Simulation summary

compound & space group & system & theory & remark & result \\
\hline
tetragonal CoGe₂MnY & I-4m2 & - & LDA & doubtful: it includes the strain energy of another functional's geometry & enthalpy of formation -0.57 eV/atom \\
AuCu3-type uranium trialuminide & - & +2.25% strain along [001], no Poisson relaxation & GGA-PBEsol & not the ground state; without LO-TO splitting & highest Γ-point phonon frequency 280 1/cm \\